Computed values

## ordered PbZr₀.₅Ti₀.₅O₃ [No. 123], external pressure of 2.5 GPa
r2SCAN+rVV10 results
electron band mass: 0.79 m_0

## ordered InSe₀.₇₅S₀.₂₅ [No. 156]
PBE+D3(BJ) results
electron band mass: 0.08 m_0

## lead tin zirconium oxide (Pb₂SnZrO₆) [No. 123]
WC results
electron band mass: 0.28 m_0

## ordered Sn₀.₂₅Ge₀.₂₅Si₀.₅O₂ [No. 1], (001) in-plane biaxial strain of -0.5%
LDA results
electron band mass: 0.55 m_0

## ordered Cd₀.₅Zn₀.₅S₀.₇₅Se₀.₂₅ [No. 156], lattice fixed to that of Mg₂Zn₂S₃Se
GLLB-SC results
electron band mass: 0.17 m_0

## Li₂N₂S₃O₃ [No. 5], -1% axial strain in the [100] direction
PBE+D3 results
remark: doubtful: the gap is so narrow that the bands may be inverted
electron band mass: 1.20 m_0

## aluminum orthotantalate [No. 109], +3% biaxial strain parallel to (001), zero out-of-plane strain
PBE results
electron band mass: 1.12 m_0

## Pb5SSe4 [R-3m]
PBE results
remark: doubtful
electron band mass: 0.13 m_0

## cadmium monosulfide [No. 186], lattice fixed to that of CdSe
r2SCAN results
electron band mass: 0.14 m_0
measured: unstrained CdS (P63mc): electron mass 0.2 m_e (0 K)

## SnGe4Te5 [Cm]
r2SCAN results
remark: doubtful
electron band mass: 0.20 m_0

## cesium gold sulfide (CsAu₃S₂) [No. 164]
r2SCAN results
electron band mass: 0.38 m_0

## Ba3SiSe [P3m1]
r2SCAN results
remark: doubtful
electron band mass: 0.56 m_0

## WMoTe4, sheet
r2SCAN results
electron band mass: 0.39 m_0

## cadmium diiodide, freestanding sheet, biaxially strained in plane by -2%
r2SCAN results
electron band mass: 0.46 m_0

## cesium lead fluoride (Cs₂PbF₆) [No. 225], external pressure of 0.5 GPa
PBE results
electron band mass: 1.16 m_0

## Cs₂CdSe₂O₆ [No. 166]
r2SCAN results
electron band mass: 0.65 m_0